First-principles data

* Ir-Cr-Al compound Ir₂CrAl in I4/mmm, no. 139: r2SCAN Cr-site Vzz -0.91 ×10²¹ V/m², EFG asymmetry parameter η at the Cr site 0.68, magnitude of the Cr quadrupole coupling constant 3.31 MHz, max. NQR freq. (Cr) 1.78 MHz, Al-site Vzz -0.14 ×10²¹ V/m², EFG asymmetry parameter η at the Al site 0.46
* Mn₅Fe(PO₄)₆ in P1, no. 1: r²SCAN+U Fe-site Vzz 2.29 ×10²¹ V/m², EFG asymmetry parameter η at the Fe site 0.57
* gadolinium technetium germanide (GdTc₄Ge₂) in Cmmm, no. 65: r2SCAN gadolinium 5d occupation number per atom 2.1, DOS-weighted average of E − EF over occupied Gd 5d states -2.43 eV, gadolinium 4f occupation number per atom 7.1, DOS-weighted average of E − EF over occupied Gd 4f states -5.32 eV, technetium 4d occupation number per atom 6.1, DOS-weighted average of E − EF over occupied Tc 4d states -2.63 eV
* Nb-Ru-Ir compound Nb₂RuIr₅ in Pbam, no. 55: r2SCAN volume per atom 14.8 Å^3/atom
* C₁₀H₈I₂N₂O₂Pb in C2/c, no. 15: r²SCAN+rVV10 shear modulus of elasticity 5.3 GPa, modulus of elasticity in tension 14.0 GPa, Poisson ratio 0.32, mass per unit volume 3.17 g/cm3, bulk modulus under hydrostatic loading 12.6 GPa, universal anisotropic index 1.7
* FeNiCu in Imm2: r2SCAN Fe-site Vzz -2.83 ×10²¹ V/m², EFG asymmetry parameter η at the Fe site 0.00, Ni-site Vzz 1.01 ×10²¹ V/m², EFG asymmetry parameter η at the Ni site 0.39, magnitude of the Ni quadrupole coupling constant 3.96 MHz, max. NQR freq. (Ni) 2.03 MHz
* strontium aluminum nitride (Sr₇Al₃N₂) in Cmmm, no. 65: r2SCAN net magnetization 0.00 μB per atom
* HfTi2Fe3 in P4/mmm: r2SCAN magnitude of the Ti quadrupole coupling constant 0.703 MHz, max. NQR freq. (Ti) 0.151 MHz
* Cr₂OSe in P2₁/m, no. 11: r2SCAN Curie–Weiss θ -370 K
* lanthanum ruthenium carbide (La₈Ru₂C) in C2/m, no. 12: r2SCAN lanthanum 5d density of states at the Fermi energy per eV per lanthanum atom 0.91, lanthanum 4f density of states at the Fermi energy per eV per lanthanum atom 0.078, ruthenium 4d density of states at the Fermi energy per eV per ruthenium atom 0.38, carbon 2p density of states at the Fermi energy per eV per carbon atom 0.20
* Zr-Ni-Ga compound Zr₂NiGa₃ in Cm, no. 8: r2SCAN C44 89.9 GPa, C55 66.4 GPa, C66 89.4 GPa, C15 -2.2 GPa, C25 10.1 GPa, C35 7.3 GPa
* Gd2SiO5 in P21/c: r2SCAN incompressibility 137 GPa